1. PrNi2Ge2 [P4/nmm]: DFT-PBE D_calc 7.85 g cm⁻³, ΔE vs. competing phases -56 meV/atom, N(EF) 0.65 per eV per atom
2. CaMgNi4H4 [Pmn21]: DFT-r2SCAN D_calc 5.21 g cm⁻³, ΔE vs. competing phases 98 meV/atom, cohesive energy 3.41 eV/atom, N(EF) 0.33 per eV per atom
3. arsenic selenide (As2Se3) [P-3m1]: r²SCAN+rVV10 D_calc 5.50 g cm⁻³, cohesive energy 2.94 eV/atom [observed: As2Se3 (amorphous): density 4.62 g/cm³ (290 K); As2Se3 (phase not stated): cohesive energy 2.93 eV per atom (heats of formation)]
4. calcium imide (CaNH) [Pnma]: DFT-r2SCAN D_calc 2.70 g cm⁻³, ΔE vs. competing phases -128 meV/atom, cohesive energy 4.00 eV/atom
5. MnFe3Ge2O8 [R3m]: DFT-r2SCAN D_calc 5.54 g cm⁻³, cohesive energy 5.05 eV/atom
6. LuHfTaO6 [Cm]: DFT-r2SCAN D_calc 10.02 g cm⁻³, ΔE vs. competing phases 96 meV/atom, cohesive energy 7.47 eV/atom
7. ZrCu2BeAl2 [Cmmm]: DFT-r2SCAN D_calc 5.56 g cm⁻³, cohesive energy 4.44 eV/atom, N(EF) 0.28 per eV per atom
8. PrFeO3 [Pnma]: DFT-HSE06 D_calc 6.78 g cm⁻³, ΔE vs. competing phases -18 meV/atom [observed: density 6.79 g/cm³ (orthorhombic)]